DFT results

formula; symmetry; system; method; remark; result
Bi2O2Te; I4/mmm; -; DFT (r2SCAN); -; median of the optical transition energies 3.515 eV
Cs2ReF2I4; I4/mmm; -; BEEF-vdW; doubtful; hole eff. mass (directional harmonic avg.) 3.842 mₑ
TaWTi3C5; R3m; -; PET-MAD-S 1.6 (machine-learned potential); -; "elastic stiffness constant C44 194.3 GPa; isotropic Poisson ratio (VRH) 0.226; polycrystalline longitudinal elastic wave velocity v_l 7.144 km/s; isotropic aggregate V_S 4.252 km/s; elastic-constant Debye temperature T_D 642.1 K"
Mg2ZnS2Te; P3m1; -; hybrid DFT (HSE06); -; calculated bandgap energy 0.00 eV
Nb2Co; P-3m1; -3% biaxial strain in the (0001) plane, other dimensions held; DFT-PBEsol; -; net magnetization 0.30 Bohr magnetons per atom
Ca2Si3O8; C2/m; -; vdW-DF; doubtful: it includes the strain energy of another functional's geometry; formation enthalpy -2.87 eV/atom
Na3Ag3As2; R-3m; -; DFT-PBEsol; without LO-TO splitting; ω_max(Γ) 261 cm⁻¹
Rb4IrS4; C2/m; -; DFT-PBEsol; not the ground state; formation enthalpy -0.73 eV/atom
ZnIrF6; R-3; -; TM; -; net magnetization 0.12 Bohr magnetons per atom
Ti2Cd3; Fdd2; -; DFT-PBEsol; -; "density of states within about 0.2 eV of the Fermi energy 1.030 states/eV per atom; spin polarisation of the electronic states near the Fermi level -15.00 %; highest spin moment of any atom 0.746 Bohr magnetons"
SrHfSe3; Amm2; -; DFT (r2SCAN); -; "crystallographic density D_x 5.878 g/cm³; ⟨d_NN⟩ 2.679 Å; unit cell dimension a 5.197 Å; b-axis lattice constant 7.277 Å; unit-cell edge length c 7.515 Å; mean bond length between the Sr site and its 12 nearest neighbours 3.713 Å"
NbWCo4; F-43m; -; DFT-PBEsol; -; formation enthalpy -0.10 eV/atom
TiZnAl; P6_3/mmc; +1% uniaxial strain along [1-100]; DFT-PBEsol; -; "strain energy per atom 0.929 meV/atom; uniaxial stress (+ tensile, − compressive) 1.962 GPa"
Cd3Hg2ZnTe6; Cm; -; PBEsol0; -; calculated E_g^dir 1.375 eV
SrCo2O3; Cmmm; -; DFT-PBEsol; doubtful; highest spin moment of any atom 1.255 Bohr magnetons
Ga2Si2O7; C2/m; -1.2% uniaxial strain along [001]; DFT (r2SCAN); -; "distance from silicon to the furthest atom in its first coordination sphere 1.639 Å; mean lateral strain ε_lat 0.360 %"
full-Heusler ZrCo2Ga; Fm-3m; -; DFT (LDA); -; volume per atom 13.0 A^3/atom
ZnO; -; +2.4% biaxial strain in the (10-10) plane; PET-OMat-S+D3(BJ) (machine-learned potential); -; "strain energy per atom 7.925 meV/atom; mean in-plane normal stress in the tension-positive convention 4.329 GPa"
Na4UO5; I4/m; +2.25% uniaxial strain along [001]; DFT-PBEsol; -; volume per atom 13.2 A^3/atom
TiSi4C4Sn; Cm; -; PET-MAD-S 1.6 (machine-learned potential); -; "Hill-averaged shear modulus G_H 51.15 GPa; Hill-averaged Young's modulus 131.8 GPa; isotropic Poisson ratio (VRH) 0.289; polycrystalline longitudinal elastic wave velocity v_l 6.566 km/s; isotropic aggregate V_S 3.577 km/s; elastic-constant Debye temperature T_D 497.9 K"
Al7P2As3Bi2; R3m; +1.6% biaxial strain in the (0001) plane, other dimensions held; hybrid DFT (HSE06); -; calculated bandgap energy 0.35 eV
BeSc2SiN4; I-42m; -; DFT-PBEsol; -; elastic-constant Debye temperature T_D 550.3 K
Ti3Au5; P4/mmm; -; DFT (r2SCAN); -; formation enthalpy -0.46 eV/atom
MnFe5Co2; I4/mmm; -; optPBE-vdW; -; "density of states within about 0.2 eV of the Fermi energy 0.912 states/eV per atom; spin polarisation of the electronic states near the Fermi level 29.28 %; highest spin moment of any atom 2.352 Bohr magnetons"